{"formula": "3R-MoSe2", "sg": "R3m", "case": "sheet, 2 layers", "xc": "PBE+D3(BJ)", "cleaving energy [J/m²]": 0.57}
{"formula": "ordered ThSi0.5Ge0.5O4", "sg": "I-4m2", "xc": "MACE-MPA-0 (machine-learned potential)", "Hill-averaged shear modulus G_H [GPa]": 57.95, "Hill Young's modulus E_H [GPa]": 154.3, "frequency of the highest optical mode at Γ in the computed cell [cm-1]": 836.8, "ΔH_mix relative to ThSiO4 (I41/amd) and ThGeO4 (I41/amd) [meV/atom]": 1.386, "Hill-averaged Poisson ratio": 0.331, "longitudinal wave velocity of the polycrystalline aggregate [km s⁻¹]": 5.837}
{"formula": "D019 WIr3", "sg": "P63/mmc", "case": "(0001) surface, 11.0 Å film", "xc": "rev-vdW-DF2", "remark": "doubtful: it includes the strain energy of another functional's geometry", "γ_surf [J/m²]": 3.10}
{"formula": "MoCrB2", "sg": "I41md", "xc": "SevenNet-0 (machine-learned potential)", "formation energy from the elements [eV per atom]": -0.58}